Computed values

We ran LAK on r²SCAN geometries on an O atom (bonded to 2 In and 1 Ga; 2.94 Å from the defect) at interstitial H (charge -1; as a hydroxyl; nearest metals In at 2.6 Å, In at 2.8 Å, In at 2.9 Å, Ga at 3.0 Å and In at 3.1 Å) in amorphous In-Ga-Zn-O (In:Ga:Zn = 2:2:1) (remark: such values missed their lab check; a learned potential made the glass; the structure isn't a minimum in HSE06; metals trap two of the electrons, and in HSE06 such forms are almost never as stable as charge +1; includes a lasting rearrangement of the glass) and found that its quadrupole coupling C_Q of ¹⁷O is 4.40 MHz. We ran HSE06 on r²SCAN+rVV10 geometries on Si-doped monoclinic ZrO2 (P21/c) with 6.25% of cation sites substituted (in-plane cell vectors of the polar phase's (111) plane scaled by +1% biaxial strain, own orientation of lowest energy, one special quasi-random Zr30Si2O64 cell) (remark: not checked against measurements; the polar phase is strongly distorted; the monoclinic phase is strongly distorted) and found that its highest filled level relative to the polar Pca21 film's (aligned at the anions) is -0.19 eV and its lowest empty level relative to the polar Pca21 film's (aligned at the anions) is 0.10 eV. When an isolated pair of neutral Sb and Ba atoms (lowest electronic state found, classical scattering by the repulsive part of the potential, by centre-of-mass energy) is calculated with scalar-relativistic r²SCAN (remark: not checked against measurements), the momentum-transfer cross section (at 100 eV) is 6.33 Å², the momentum-transfer cross section (at 300 eV) is 3.90 Å², the momentum-transfer cross section (at 1000 eV) is 2.15 Å² and the momentum-transfer cross section (at 3000 eV) is 1.14 Å². When the aqueous-phase ligand exchange between [MoO2(O2)(H2O)2] and H2O2 yielding [MoO(O2)2(H2O)2] + H2O (ligand, in any protonation state: peroxide) is calculated with r²SCAN-D4/SMD//B3LYP-D4 with no outer waters (remark: not checked against measurements, and ωB97M-V/SMD's mean absolute error on binding constants is 8.1 log units), the log10 of the equilibrium constant at 25 °C is 7.6. We ran LAK on r²SCAN geometries on a Ga atom (neighbours O at 1.89, 1.91 and 1.93 Å; nearest metal Zn at 2.81 Å; 2.07 Å from the defect) with the most spin in its sphere at an O vacancy holding one H (charge 0; as H on metal; the missing O was bonded to 2 Ga and 1 Zn; nearest metals Ga at 1.7 Å, Ga at 2.1 Å, Zn at 2.2 Å, Ga at 3.1 Å and Ga at 3.3 Å) in amorphous Ga-Zn oxide (Ga:Zn = 2:1) (remark: a learned potential made the glass; it may ionize in a larger cell; this form is never the stable one in HSE06) and found that its net s spin on the atom (in its PAW sphere) is 0.174 electrons, its net p spin on the atom (in its PAW sphere) is 0.096 electrons and its net d spin on the atom (in its PAW sphere) is 0.003 electrons. When an O atom (neighbours Ga at 1.80 Å (which has 4 O), Ga at 1.82 Å (5 O), Ga at 2.26 Å (5 O); 2.73 Å from the defect) at interstitial H (charge -1; as H on metal; nearest metals Ga at 1.7 Å, Ga at 2.0 Å, Ga at 2.2 Å, Ga at 2.7 Å and Ga at 2.9 Å) in gallium zinc oxide (amorphous, 5 Ga per 1 Zn) is calculated with r²SCAN ΔSCF (remark: not checked against measurements; a learned potential made the glass; usually not the lowest form at this charge; without the cell's charged background, about 0.2 eV higher per unit of positive charge), the core-level O 1s binding-energy shift (relative to its element's mean in the defect-free film) is -0.53 eV. We ran HSE06 on r²SCAN+rVV10 geometries on Mg-doped wurtzite ZnO with Mg on 66.7% of cation sites (biaxially strained (-2%) (0001) film, single Mg32Zn16O48 SQS, coherent polarization reversal through the layered hexagonal phase) and found that its computed band gap (at the transition state) is 4.59 eV. We ran HSE06 on r²SCAN+rVV10 geometries on polar orthorhombic (Pca21) ZrO2 with Ca on 3.12% of the cation sites and compensating vacancies on 1.56% of the O sites (film orientation (111), -3% biaxial strain, single quasi-random Zr31CaO63 supercell, lowest unconstrained path located for switching 32 formula units) (remark: not checked against measurements; the path passes a structure below both polar states) and found that its switching barrier is 23.3 meV per formula unit. We ran optB88-vdW//r²SCAN+rVV10 on the reaction [C6H13S]* + Mo(CO)6 → [C6H13S]Mo(CO)5* + CO at a full inhibitor layer of hexanethiol (bound by HexSH + OH* → C6H13S* + H2O; 4.5 per nm²) on amorphous Al2O3 with 7.2 OH per nm² (1.11 nm² cell) (remark: not checked against measurements; from a constrained structure, not a true saddle; one patch of a glass that a learned potential made; the slab has a lower form) and found that its transition-state energy (relative to the separated reactants) is 2.32 eV and its activation barrier (from the adsorbed state) is 2.94 eV. When the reaction O-SiMe2(NMe2)* + H → O-SiMe(NMe2)(CH2)* + H2 (hydrogen abstraction by a radical; following O-H* + SiMe2(NMe2)2 → O-SiMe2(NMe2)* + HNMe2; the grafted Si is bonded to one O of the surface) on low-cristobalite SiO2(101) with 4.9 single silanol groups per square nanometre (lateral cell area of 1.63 nm²) is calculated with transition-state theory on ωB97M-V//r²SCAN+rVV10 (remark: not checked against measurements), the log10 of the rate of crossing the barrier in s⁻¹ (from the gas at 1 Torr, per free site, 100 °C) is -0.4, the log10 of the rate of crossing the barrier in s⁻¹ (from the gas at 1 Torr, per free site, 200 °C) is 0.8, the log10 of the rate of crossing the barrier in s⁻¹ (from the gas at 1 Torr, per free site, 300 °C) is 1.6 and the log10 of the rate of crossing the barrier in s⁻¹ (from the gas at 1 Torr, per free site, 400 °C) is 2.2. When the reaction 4 Al(CH3CH(CH2)CH3)3(g) + 1/2 [RhCl3]2(g) → RhAl(s) + 3 Al(CH3CH(CH2)CH3)2Cl(g) + 6 CH3C(CH2)CH3(g) + 3 H2(g) is calculated with ωB97M(2) with measured sublimation enthalpies and rev-vdW-DF2's formation energy of the solid (remark: the same calculation in ωB97M-V missed its lab check), the reaction enthalpy at 298 K is -3.98 eV. We ran r²SCAN+rVV10 on the 180° DW parallel to (10-10) in R3c LiTaO3 (X wall, +3% biaxial strain perpendicular to the polar axis) (remark: not checked against measurements) and found that its computed band gap (of a single domain, on the supercell's k-mesh) is 4.27 eV, its computed band gap (with the walls, on the supercell's k-mesh) is 3.84 eV, its valence band edge relative to a single domain's is 0.07 eV and its conduction band edge relative to a single domain's is -0.35 eV. We ran CCSD(T)//ωB97X-D3(BJ) on the gas-phase dissociative ionization e⁻ + AlCpH → AlCp⁺ + H + 2 e⁻ (remark: not checked against measurements) and found that its thermochemical threshold energy at 0 K is 8.77 eV. When the reaction Si-N + H2O → Si-OH + H-N of one molecule with one Si-N bond in amorphous Si36N22C28H54 (SiCN:H, [H] = 39 at.%) (one 1.75 Å Si-N bond singled out for a low TS, attacked Si center bearing 1 H and 3 N, outgoing N attached to 3 Si with its other bonds 113° and 122° from the one that breaks) is calculated with rev-vdW-DF2 on r²SCAN+rVV10 geometries (remark: the same calculation in r2SCAN+rVV10 missed its lab check on reaction energies; the glass is a bond-switching model), the reaction energy (from the free gas and the empty glass, negative if favourable) is -0.04 eV. When one Sb atom on free-standing graphene with a Stone-Wales defect is calculated with r²SCAN+rVV10 (remark: not checked against measurements), the barrier to pass through the sheet from where it lands is 6.50 eV. When an O atom (bonded to 2 Ga and 1 Zn; 2.95 Å from the defect) at an O vacancy (charge +2; the missing O was bonded to 1 In, 1 Ga and 1 Zn; nearest metals In at 2.2 Å, Ga at 2.5 Å, Zn at 2.7 Å, Zn at 3.0 Å and Ga at 3.8 Å) in amorphous In-Ga-Zn-O (In:Ga:Zn = 1:3:2) is calculated with r2SCAN (remark: not checked against measurements; a learned potential made the glass; includes a lasting rearrangement of the glass; without the cell's charged background, about 0.2 eV higher per unit of positive charge; with the core hole its sign may differ), the initial-state O 1s binding-energy shift (relative to its element's mean in the defect-free film) is 0.08 eV and the initial-state O 1s binding-energy shift (relative to the same atom without the defect) is 0.17 eV. When a Cr atom (in C5CrO5; bonded to 5 C and O) of reacted Cr(CO)6 (split into C5CrO5 (on Al and Ni) and CO (on Ni)) on bare NiAl(110) surface (adsorption density 1.08 nm⁻²) is calculated with PBEsol ΔSCF on r²SCAN+rVV10 geometries (remark: its lab check passed, but had no case like this; its calibration, in a metal, may not carry over; other products may be lower; less sure for a transition metal in a compound), the core-level Cr 2p3/2 binding energy (from the Fermi level, calibrated to one measured line) is 574.18 eV. When gaseous cyclo[CH(SiCl3)CHCHCHCH] (10 Pa in N2 diluent (100 Pa)) is calculated with unimolecular rate theory on PBE0-D3(BJ) (remark: the same calculation in ωB97M-V missed its lab check on main-group rates; faster routes may be missing), the log10 of an upper bound on the total one-step unimolecular decomposition rate in s⁻¹ (100 °C) is -22.3, the log10 of an upper bound on the total one-step unimolecular decomposition rate in s⁻¹ (200 °C) is -13.4, the log10 of an upper bound on the total one-step unimolecular decomposition rate in s⁻¹ (300 °C) is -7.5, the log10 of an upper bound on the total one-step unimolecular decomposition rate in s⁻¹ (400 °C) is -3.5 and the temperature at which an upper bound on the total one-step unimolecular decomposition rate reaches 0.01 s⁻¹ is 445 °C. When a neutral Ga atom interacting with a neutral Ir atom in vacuum (lowest-energy electronic solution found, vs. two non-interacting atoms) is calculated with scalar-relativistic Hartree-Fock (remark: not checked against measurements; lacks spin-orbit coupling, which matters here), the interaction energy (1.6 Å apart) is 11.57 eV, the interaction energy (1.8 Å apart) is 3.677 eV, the interaction energy (2 Å apart) is 0.719 eV and the interaction energy (2.2 Å apart) is -0.515 eV. When the reaction HCl(g) → HCl(surface, split or whole) on reconstructed hydroxylated hexagonal La2O3(0001) with OH groups after adsorption of 1.7 HCl/nm² (A = 1.20 nm² per surface cell) is calculated with RPBE//r²SCAN+rVV10 (remark: not checked against measurements; a rebuilt layer, which a real surface needn't reach), the mean reaction energy (from zero up to this coverage) is -1.63 eV and the mean reaction energy (from 0.8 per nm² up to this coverage) is -1.54 eV. We ran r²SCAN ΔSCF on r²SCAN+rVV10 geometries on a surface Zr atom (bonded to H and 6 O; 0.8 Å below the adsorbate-free surface's top heavy atom) beside reacted SiH4 (split into SiH3 (on O) and H (on Zr)) on bare monoclinic ZrO2(-111) (coverage 0.75 per nm²) (remark: its lab check passed, but had no case like this; its calibration, in a metal, may not carry over; other products may be lower; less sure for a transition metal in a compound) and found that its core-level Zr 3d5/2 binding energy (from the vacuum level of the adsorbate-free surface, calibrated to one measured line) is 186.20 eV. When antipolar orthorhombic (Pbca) Hf0.5Zr0.5O2 with Al on 12.5% of the cation sites, Ti on 6.25% of the cation sites and compensating vacancies on 3.12% of the O sites (stress-free, one quasi-random Hf13Zr13Al4Ti2O62 cell) is calculated with r²SCAN+rVV10, the volume per cation site is 32.31 Å³. We ran LAK on r²SCAN geometries on a Zn atom (bonded to 5 O at 1.87 to 2.26 Å) in am-InGaZnO4 (pristine, quenched model 5) (remark: such values missed their lab check; a learned potential made the glass) and found that its quadrupole coupling C_Q of ⁶⁷Zn is 28.5 MHz. We ran ωB97X-D3(BJ) on the homogeneous gas-phase reaction of the Mo(N(CH3)2)4 precursor with SiH4 (silylated product Mo(N(CH3)2)3(SiH3), byproduct HN(CH3)2) (remark: a ground state's spin is unsure) and found that its Mo-Si distance (new bond in the first product) is 2.48 Å, its Mo-Si Mayer bond order (new bond in the first product) is 0.99 and its Hirshfeld charge on the Mo in the first product is 0.58 e.